Calculated properties

hexagonal La2O3 (space group P-3m1), Bi on La's site, net spin 0 μB at charge +2 and 1 μB at charge +1; DD-r²SCAN (remark: one charge is never the lowest (negative U); one vibration describes it poorly; such values missed their lab check); S_HR in charge state +2, from the geometry of charge state +1 67; effective phonon frequency ħΩ for charge state +2 in the +2/+1 configuration coordinate diagram 28 meV; S_HR in charge state +1, from the geometry of charge state +2 49; effective phonon frequency ħΩ for charge state +1 in the +2/+1 configuration coordinate diagram 31 meV; emission FWHM at 0 K for electron capture in charge state +2 0.43 eV
In-Ga-Zn oxide (amorphous, 2:1:2 metal atomic ratio), O atom (bonded to 2 Ga and 2 Zn; 3.99 Å from the defect) at interstitial H (charge -1; as H on metal; nearest metals Zn at 1.6 Å, In at 1.9 Å, Ga at 3.4 Å, Zn at 3.5 Å and Zn at 3.5 Å); LAK on r²SCAN geometries (remark: such values missed their lab check; a learned potential made the glass; usually not the lowest form at this charge; the sign means little, as η is near 1); nuclear quadrupole coupling constant C_Q of ¹⁷O -3.00 MHz
interfacial W in the Cu(111)/N-TaN(0001) coincidence interface (N-terminated TaN, WC structure type), solute coverage 1 atom per 0.66 nm², 4:3 coincidence cell, 30° rotation, TaN strained -0.6% and -0.6%; r²SCAN (remark: not checked against measurements; an idealized interface, with no sites tried inside the TaN; the two sides sheared, so it depends on the coverage; the fracture surfaces are metastable); solute free-surface segregation energy, TaN fracture surface vs bulk Cu substitutional site (negative if favourable) -2.79 eV
4H-SiC, Be_{Si}–Be_{Si}, 4H polytype, charge -1, spin 1/2, on the hexagonal site of Si and the hexagonal site of Si, about C1 symmetry, nucleus: C with 1 Be at 1.80 Å and 3 Si at 1.84 to 1.86 Å, 3.21 Å from the atom with the most spin; r²SCAN on HSE06 geometries; net spin within the atom's Voronoi cell 0.068 electrons
Al on Si's site with added H near the interface of nitrided SiO2 on the polar faces of 4H-SiC, 0.5 Å into the 4H-SiC from interface 1, the Si face, (0001), of 4H-SiC against nitrided SiO2; HSE06 (remark: one site in one model; this method missed its lab check); C-13 A_iso for the atom with the most unpaired spin in the -1 charge state 89.2 MHz
surface step TiCl4* + SiH3* → TiCl3* + SiH3Cl* at the (131) surface of C54-phase TiSi2 with mixed Si/Ti termination (axes a < b < c); harmonic transition-state theory on optB88-vdW//rev-vdW-DF2 (remark: the same calculation in rev-vdW-DF2 missed its lab check on barriers; the saddle has no imaginary mode on a rigid slab; the barrier may be too low, as DFT didn't follow the whole path); 200 °C forward rate constant per site at unit coverages, log10(k/s⁻¹) -0.6; 300 °C forward rate constant per site at unit coverages, log10(k/s⁻¹) 1.8; 400 °C forward rate constant per site at unit coverages, log10(k/s⁻¹) 3.4; log10 of the reverse reaction rate per site in s⁻¹ at unit coverages and 300 °C 0.9
amorphous Ga2O3 (a-Ga2O3), Ga atom (bonded to 5 O; 3.52 Å from the defect) at an O vacancy with one H 3.0 Å away (charge -1; as H on metal; the missing O was bonded to 3 Ga; the metals nearest to the vacant site are Ga at 1.0 Å, Ga at 1.8 Å, Ga at 2.5 Å, Ga at 3.0 Å and Ga at 3.2 Å); r²SCAN (remark: not checked against measurements; a learned potential made the glass; metals trap two of the electrons; includes a lasting rearrangement of the glass; without the cell's charged background, about 0.2 eV higher per unit of positive charge; with the core hole its sign may differ); Ga 1s binding energy shift without final-state effects, relative to the Ga average in the defect-free film -0.26 eV; initial-state Ga 1s core-level shift (CLS) from the same atom's binding energy in the pristine structure -0.28 eV
Si(100)-(2×1):H with one H per dimer Si atom, one impact of a neutral 25 eV Xe atom, impinging normally, impact parameters 1.92 Å (Si, 1.2 Å below the top) and 0.14 Å (Si, 2.5 Å below the top), slab 0 K; r²SCAN molecular dynamics (remark: one trajectory, not a mean); kinetic energy of the remaining atoms at the end of the simulation (574 fs) 2.98 eV; final potential energy gain after 574 fs 14.32 eV; dissipated energy E_diss from damping that mimics the surrounding solid (end of run, 574 fs) 7.61 eV
corundum (Al2O3), N_{O}–Y_{Al}, charge 0, spin 1/2, about C1 symmetry, nucleus: N with 3 Al at 1.88 to 1.99 Å and 1 Y at 2.31 Å, part of the defect and with the most spin; HSE06; ¹⁴N HFC principal value A_ii (lowest in magnitude) -17.1 MHz; nitrogen-14 hyperfine interaction tensor eigenvalue with the middle absolute value -17.3 MHz; A(¹⁴N) principal value (largest in magnitude) 98.8 MHz; core contribution to A_iso(¹⁴N) -38.0 MHz
low-density amorphous structure of InGaZnO4 at 4.75 grams per cubic centimetre, O atom (bonded to 2 In and 1 Zn; to 2 In and 2 Zn without the defect; 2.72 Å from the defect) at an O vacancy holding one H (charge -1; as H on metal; the missing O was bonded to 3 In; nearest metals In at 1.7 Å, In at 1.7 Å, In at 2.2 Å, Zn at 3.1 Å and Zn at 3.3 Å); r²SCAN (remark: not checked against measurements; a learned potential made the glass; it may ionize in a larger cell; metals trap two of the electrons, and in HSE06 such forms are almost never as stable as charge +1; without the cell's charged background, about 0.2 eV higher per unit of positive charge; with the core hole its sign may differ); O 1s binding energy shift without final-state effects, relative to the O average in the defect-free film -0.79 eV; initial-state O 1s core-level shift (CLS) from the same atom's binding energy in the pristine structure -0.48 eV
gaseous CrO2H(NMe2), name: (dimethylamido)hydridodioxochromium; G0W0@ωB97X-D3(BJ)//ωB97X-D3(BJ) (remark: not checked against measurements); binding energy of occupied level 19, counted from the highest, with levels of like energy grouped 28.8 eV
reaction Al(C2H5)3* → Al(C2H5)2* + C2H5* on Al-terminated Al3Ta(110) precovered with 5.0 C2H5 per nm², slab area 1.4 × 10⁻¹⁴ cm² per cell; rev-vdW-DF2 (remark: this method missed its lab check on clean surfaces' barriers; the layer rearranges into a higher form than its reference, and a lower one may exist; no saddle, and the path may rise further); E_max of the proposed path vs. gas-phase reactant 1.31 eV